Y₃RhIn₅ [#189]
functional: r2SCAN meta-GGA
spectral position of the reflectivity minimum: 500 nm
reflectivity at the bottom of the spectral dip: 47 %

LaCoNiGe2 [I-4m2]
functional: r2SCAN meta-GGA
imaginary part of the interband dielectric function at 0.5 eV: 31
imaginary part of the interband dielectric function at 0.75 eV: 26
imaginary part of the interband dielectric function at 1 eV: 18
imaginary part of the interband dielectric function at 1.25 eV: 13
imaginary part of the interband dielectric function at 1.5 eV: 13
imaginary part of the interband dielectric function at 2 eV: 12

ScAgAl [P-6m2]
functional: r2SCAN meta-GGA
unscreened plasma energy of the conduction electrons: 4.87 eV
minimum unscreened ħω_p over polarizations: 4.03 eV
lowest plasmon energy: 12.54 eV
plasmonic quality factor −ε1/ε2 at 633 nm: 0.49
absorptance averaged over the solar spectrum in the opaque limit: 42 %
visible transmittance T_vis at a film thickness of 10 nm: 37 %

Ni2B [P-1]
functional: r2SCAN meta-GGA
average Ni Bader charge: 0.12 e
average B Bader charge: -0.24 e

NaTbS₂ [#166]
functional: r2SCAN meta-GGA
incompressibility: 49 GPa

Ce₂Tc₃Cu [#12]
functional: r2SCAN meta-GGA
average Ce Bader charge: 1.12 e
average Tc Bader charge: -0.57 e
average Cu Bader charge: -0.53 e

Hf4Zn3Ga [Pmmm]
functional: r2SCAN meta-GGA
imaginary part of the interband dielectric function at 0.5 eV: 46
imaginary part of the interband dielectric function at 0.75 eV: 45
imaginary part of the interband dielectric function at 1 eV: 40
imaginary part of the interband dielectric function at 1.25 eV: 38
imaginary part of the interband dielectric function at 1.5 eV: 26
imaginary part of the interband dielectric function at 2 eV: 18

CaNi5Zn7 [Imm2]
functional: r2SCAN meta-GGA
44 component of the elastic stiffness tensor in Voigt notation: 31.2 GPa
55 component of the elastic stiffness tensor in Voigt notation: 40.7 GPa
66 component of the elastic stiffness tensor in Voigt notation: 51.4 GPa

Sr₃In₂Al₂ [#71]
functional: r2SCAN meta-GGA
heat of formation: -0.4 eV/atom

Mg3Ag2Ga9 [Immm]
functional: r2SCAN meta-GGA
unscreened plasma energy of the conduction electrons: 5.10 eV
minimum unscreened ħω_p over polarizations: 4.52 eV
lowest plasmon energy: 13.67 eV
plasmonic quality factor −ε1/ε2 at 633 nm: 0.50
absorptance averaged over the solar spectrum in the opaque limit: 27 %
visible transmittance T_vis at a film thickness of 10 nm: 10 %

TiVGeC [#187]
functional: r2SCAN meta-GGA
11 component of the elastic stiffness tensor in Voigt notation: 284 GPa
12 component of the elastic stiffness tensor in Voigt notation: 98.6 GPa
13 component of the elastic stiffness tensor in Voigt notation: 131 GPa
33 component of the elastic stiffness tensor in Voigt notation: 302 GPa
44 component of the elastic stiffness tensor in Voigt notation: 150 GPa

Ti₁₂RhAl₃ [#123]
functional: r2SCAN meta-GGA
mean atoms-in-molecules (AIM) basin volume for Ti: 14.1 Å³
mean atoms-in-molecules (AIM) basin volume for Rh: 26.6 Å³
mean atoms-in-molecules (AIM) basin volume for Al: 22.1 Å³

La₃Y₃ScSe₈ [#166]
functional: r²SCAN+rVV10
unscreened plasma energy of the conduction electrons: 3.60 eV
lowest plasmon energy: 11.47 eV
absorptance averaged over the solar spectrum in the opaque limit: 54 %
visible transmittance T_vis at a film thickness of 10 nm: 77 %
spectral width of the indefinite-permittivity range: 0.00 eV
⟨ε2^inter⟩ (800–2500 nm): 5.6

Sc₅In₂Te₂ [#64]
functional: r2SCAN meta-GGA
heat of formation: -0.9 eV/atom

Na₂CeYS₄ [#10]
functional: r²SCAN shifted to the HSE06 gap
refractive index in the long-wavelength limit: 2.06
electronic part of the relative permittivity (εel): 4.24
refractive index at 589 nm: 2.12
static electronic birefringence: 0.103
birefringence at 589 nm: 0.121
Vd: 22

FrTlS₄ [#1]
functional: r²SCAN+rVV10
electron DOS effective mass: 1.4 m₀
300 K effective density of conduction-band states NC: 4.1e+19 per cm³
gap to the next-higher conduction band: 0.56 eV
hole effective mass: 1.4 m₀
hole DOS effective mass: 3.3 m₀
effective density of states in the valence band at 300 K: 1.5e+20 per cm³